First-principles data

r2SCAN meta-GGA predicts that ZrCoRhSn (space group F-43m) has an intraband plasma frequency of 1.97 eV, a Fermi-surface rms average of v_F of 3.91 ×10⁵ m/s, an electrical resistivity times electron MFP of 49.8 ×10⁻¹⁶ Ω m² and a transport spin polarization of 100 %.